Simulation summary

## organosilicate glass (SiCOH) with CH2 as a quarter of its bridges (modelled as Si32C16O48H32), one HCl molecule, at one cell's bottleneck, in a ring of 9 Si, 3 C and 6 O atoms, centred 2.11 Å from the nearest atom of the undisturbed glass, closest contact H to O 1.87 Å
PBE0-D3(BJ) on r2SCAN+rVV10 geometries results
remark: not checked against measurements; the glass is a bond-switching model; the top is approximate, as no saddle converged
activation energy of permeability (peak of the lowest-barrier path across the glass, gas-phase reference): 0.63 eV
migration energy Em (deepest site to the peak of the lowest-barrier path across the glass): 1.10 eV

## vitreous Si₂N₂O, one triplet O2 molecule, in the limiting constriction of one cell, whose centre lies 1 Å from the nearest atom of the undistorted network, shortest contact 2.14 Å for O···O
PBE0-D3(BJ) on r2SCAN+rVV10 geometries results
remark: not checked against measurements; a learned potential made the glass; the search can miss sites where the gas takes an electron or reacts; for the intact gas, which may also react with the glass; the gas reacts beyond the saddle; the gas is partly an ion, which semilocal DFT favours; another electronic state may be lower
activation energy of permeability (peak of the lowest-barrier path across the glass, gas-phase reference): 5.61 eV
migration energy Em (deepest site to the peak of the lowest-barrier path across the glass): 5.50 eV

## non-crystalline SiO₂ of normal mass density from a bond-switching simulation, one CH4 molecule
PBE0-D3(BJ) on r2SCAN+rVV10 geometries results
remark: not checked against measurements; the glass is a bond-switching model
median percolation barrier for permeation through 5 glass cells, each measured from the free gas: 1.33 eV
median of ETS − E_min for diffusion over 5 cells (TS: highest point of the easiest path through the glass, min: lowest-energy site): 1.63 eV

## amorphous SiOC (9 at.% C, no H, modeled as Si₄₂C₁₀O₆₄), one HCl molecule, at one supercell's bottleneck, ringed by 8 Si, 2 C and 6 O atoms and centred 1.79 Å from the nearest atom of the empty host, with a closest H–O contact of 1.58 Å
r2SCAN+rVV10 results
remark: not checked against measurements; the glass is a bond-switching model; for the intact gas, which may also react with the glass
activation energy of permeability (peak of the lowest-barrier path across the glass, gas-phase reference): 4.07 eV
migration energy Em (deepest site to the peak of the lowest-barrier path across the glass): 4.56 eV
ZPE correction to the permeation barrier: 0.09 eV

## vitreous Si₄O₅N₂, one triplet O2 molecule, at the diffusion bottleneck of one model cell, within a ring of 7 silicon, 3 nitrogen and 4 oxygen atoms, centred 2.1 Å from the nearest atom of the undistorted glass, with a closest contact of 2.40 Å between O and O
PBE0-D3(BJ) on r2SCAN+rVV10 geometries results
remark: not checked against measurements; a learned potential made the glass; the search can miss sites where the gas takes an electron or reacts
activation energy of permeability (peak of the lowest-barrier path across the glass, gas-phase reference): 1.89 eV
migration energy Em (deepest site to the peak of the lowest-barrier path across the glass): 1.97 eV

## a-SiN:H with 20 at.% H (Si₄₄N₆₂H₂₆ model), one Ne atom, bottleneck site of one supercell, within a ring formed by 8 Si and 8 N atoms, centred 1.87 Å from the closest atom of the undistorted network, shortest contact Ne···H = 2.12 Å
r2SCAN on r2SCAN+rVV10 geometries results
remark: not checked against measurements; the glass is a bond-switching model; the barrier is only a lower bound for its path; the top is approximate, as no saddle converged
activation energy of permeability (peak of the lowest-barrier path across the glass, gas-phase reference): 1.27 eV
migration energy Em (deepest site to the peak of the lowest-barrier path across the glass): 1.15 eV

## vitreous Ta₂O₅, one He atom, in the ring of 5 Ta and 5 O forming one cell's limiting constriction, whose centre lies 1.84 Å from the nearest atom of the undistorted network, shortest contact 2.37 Å for He···O
r2SCAN on r2SCAN+rVV10 geometries results
remark: not checked against measurements; a learned potential made the glass
activation energy of permeability (peak of the lowest-barrier path across the glass, gas-phase reference): 0.36 eV
migration energy Em (deepest site to the peak of the lowest-barrier path across the glass): 0.34 eV

## vitreous HfAl₂O₅, one He atom
r2SCAN+rVV10 results
remark: not checked against measurements; a learned potential made the glass
median percolation barrier for permeation through 5 glass cells, each measured from the free gas: 1.61 eV
median ZPE-corrected permeation barrier over 5 cells, from the free gas to the highest point of the easiest path through the amorphous network: 1.70 eV
median of ETS − E_min for diffusion over 5 cells (TS: highest point of the easiest path through the glass, min: lowest-energy site): 1.32 eV
zero-point-corrected migration barrier (maximum along the most favorable pathway through the glass, referenced to the deepest site, median of 5 simulation cells): 1.35 eV

## amorphous SiCN:H dielectric whose H atomic fraction is 21% (represented by Si₄₆N₃₂C₂₆H₂₈), one CH4 molecule, bottleneck of a single cell, ring of 8 Si + 4 C + 4 N, center 1.51 Å from nearest unperturbed host atom, min. contact H–H 1.81 Å
PBE0-D3(BJ) on r2SCAN+rVV10 geometries results
remark: not checked against measurements; the glass is a bond-switching model; for the intact gas, which may also react with the glass
activation energy of permeability (peak of the lowest-barrier path across the glass, gas-phase reference): 2.11 eV
migration energy Em (deepest site to the peak of the lowest-barrier path across the glass): 2.54 eV

## vitreous Al₂O₃, one H2O molecule, at the bottleneck of one simulation cell, centered 1.7 Å from the nearest atom of the unperturbed glass, shortest guest–host contact H···O 1.87 Å
r2SCAN on r2SCAN+rVV10 geometries results
remark: not checked against measurements; a learned potential made the glass; for the intact gas, which may also react with the glass; the gas reacts beyond the saddle; a lower path may be missing
activation energy of permeability (peak of the lowest-barrier path across the glass, gas-phase reference): 2.24 eV
migration energy Em (deepest site to the peak of the lowest-barrier path across the glass): 3.21 eV

## amorphous SiOₓ with x = 1.75 (modelled as Si40O70), one H2 molecule
rev-vdW-DF2 on r2SCAN+rVV10 geometries results
remark: not checked against measurements; the glass is a bond-switching model
median percolation barrier for permeation through 5 glass cells, each measured from the free gas: 0.45 eV
median of ETS − E_min for diffusion over 5 cells (TS: highest point of the easiest path through the glass, min: lowest-energy site): 0.60 eV

## organosilicate glass (SiCOH) with two methyl groups to three Si (modelled as Si27C18O45H54), one HCl molecule, at one cell's bottleneck, centred 1.96 Å from the nearest atom of the undisturbed glass, closest contact H to O 1.91 Å
rev-vdW-DF2 on r2SCAN+rVV10 geometries results
remark: not checked against measurements; the glass is a bond-switching model; a lower path may be missing
activation energy of permeability (peak of the lowest-barrier path across the glass, gas-phase reference): -0.08 eV
migration energy Em (deepest site to the peak of the lowest-barrier path across the glass): 0.33 eV